Formula & Symmetry & System & Functional & Remark & Minimum stable charge state [e] \\
\hline
Si2CN4 & Aea2 & interstitial Ru & r2SCAN with HSE06 band edges & a lower state may be missing; the carriers may be the host's own; a charge may not be stable & -4 \\